Calculated properties

Crystal  Space group  System  Method  Volume [Å³ per atom]
manganese triiodide  P6₃/mcm, #193  magnetic configuration: parallel  DFT-LDA  30.2
CsTlIn₂ICl₃  P1, #1  P1-ordered, unlike-pair fraction 45%  r2SCAN meta-GGA  36.8